Simulation summary

At the DFT (LDA) level, the (111) surface of Ti$_{2}$Si [I4/mcm, tetragonal] shows a WF of 4.16 eV.
At the r²SCAN+rVV10 level, the (101) surface of TaNiB$_{2}$ [Pnma, orthorhombic] (no spin) shows a WF of 4.64 eV.
According to DFT (r2SCAN), the (001) surface of SrMg$_{8}$Al$_{4}$ [I4/mmm, tetragonal] has a WF of 4.02 eV.
According to DFT (r2SCAN), the (100) surface of La3IrPt [C2/m] has a WF of 2.64 eV.
According to DFT (r2SCAN), the (001) surface of La2TlN (lanthanum thallium nitride) [Cmcm] has a WF of 2.59 eV.
At the DFT (r2SCAN) level, the (210) surface of ZrVTc$_{2}$ [Fm$\bar{3}$m, cubic] shows a WF of 3.90 eV.
At the r²SCAN+rVV10 level, the (100) surface of LiMgPdSb [F$\bar{4}$3m, cubic] shows a WF of 4.00 eV.
At the DFT (r2SCAN) level, the (11$\bar{2}$2) surface of ThAl$_{2}$ [P6/mmm, hexagonal] shows a WF of 3.83 eV.